[r2SCAN+DMFT at 600 K with a fixed double counting, paramagnetic] Mn2CoB2 (P4/mbm, tetragonal), double counting: fixed, bands: r2scan, kelvin: 600: paramagnet's gap by DMFT = 0.0 eV, lasting local moment by DMFT = 0.99 μB, largest instantaneous local moment along one axis by DMFT = 2.17 μB
[r2SCAN] Hf4Ni3As8 (P-4m2, tetragonal): calculated band gap = 0.0 eV
[diffusion Monte Carlo on cohesion (with LDA's fixed nodes)] Li2CaI4 (C2/m, monoclinic): cohesive energy by diffusion Monte Carlo = 3.11 eV per atom
[r2SCAN] CaAu6Bi2 (P3m1), (0001) surface: surface energy = 0.7 J/m2
[HSE06] Cd2Pb2As3P (C2): calculated band gap = 0.0 eV
[r2SCAN] Ti6PtIn(211) (Pm-3, cubic): work function = 3.8 eV
[derived from the RPA on the spins' coupling (on r2SCAN+U's orbitals)] CdCrO(PO4) (C2/c): lead of the best antiparallel order over parallel spins by the RPA = 30 meV per magnetic atom
[r2SCAN] Sr3Pd4As4 (Pmmm, orthorhombic): bulk modulus = 81 GPa